transition-state theory on r2SCAN+rVV10 predicts that the reaction Mo(NtBu)2(NMe2)2 → Mo(NtBu)2(NMe2)* + NMe2* (Mo(NtBu)2(NMe2)2 = bis(tert-butylimido)bis(dimethylamido)molybdenum) at a full inhibitor layer of acetylacetone (enol) (bound by Hacac → C5H7O2* + ½ H2; 2.7 per nm²), less one molecule per cell, on pristine W(110) (1.48 nm² cell, gas at 10 Pa) (remark: not checked against measurements; a product has no bond to the surface, and might desorb; its electronic state is in doubt; with estimated vibrations) has a log k_b (base 10, backward reaction, s⁻¹) at 250 °C of 6.9. transition-state theory on r2SCAN+rVV10 predicts that the reaction RuO4 → RuO3* + O* at a full inhibitor layer of iodoethane (bound by EtI → C2H4* + I* + ½ H2; 2.5 per nm²) on pristine Ru(0001) (1.57 nm² cell, gas at 10 Pa) (remark: not checked against measurements; from a constrained structure, not a true saddle; the inhibitors move aside, over an unknown barrier; with estimated vibrations) has a log k_b (base 10, backward reaction, s⁻¹) at 250 °C of 8.8 and a lg of the reactive collision probability at the surface at 250 °C of 0.0.